Simulation summary

formula	space group	case	functional	result
Li<sub>2</sub>Zn	P6/mmm, #191	-	DFT (PBEsol)	density 2.973 g/cm^3; average nearest-neighbour interatomic distance 2.567 angstrom; a 4.463 angstrom; lattice parameter c 2.567 angstrom; average Zn-site bond length (14 nearest neighbors) 2.834 angstrom
SiC<sub>4</sub>	R3m, #160	-2% equibiaxial strain in (0001)	MACE-MPA-0 (machine-learned potential)	mean atomic volume 7.3 Å3/atom
trisilver arsenide	Pmm2, #25	-	DFT (LDA)	density of states N(E) averaged over approximately E<sub>F</sub> ± 0.2 eV 0.304 states/eV per atom
Ni<sub>7</sub>Si<sub>4</sub>	P-6m2, #187	+1% (0001) biaxial strain, out-of-plane dimension fixed	WC	calculated electronic band gap 0.00 eV
HfW<sub>2</sub>VO<sub>8</sub>	P2/m, #10	with the lattice vectors of HfW<sub>2</sub>NbO<sub>8</sub>	DFT (PBEsol)	density of states N(E) averaged over approximately E<sub>F</sub> ± 0.4 eV 0.509 states/eV per atom
LaBiAl2O6	P4/mmm	-	DFT (PBEsol)	density 7.760 g/cm^3; average nearest-neighbour interatomic distance 2.035 angstrom; a 3.764 angstrom; lattice parameter c 7.518 angstrom; average Al-site bond length (6 nearest neighbors) 1.881 angstrom
Cd<sub>2</sub>LaSbO<sub>6</sub>	R-3, #148	-	DFT (PBEsol)	mean atomic volume 14.0 Å3/atom
TaCuAl	Amm2, #38	under an applied pressure of 2 GPa	DFT (PBEsol)	density of states N(E) averaged over approximately E<sub>F</sub> ± 0.4 eV 0.562 states/eV per atom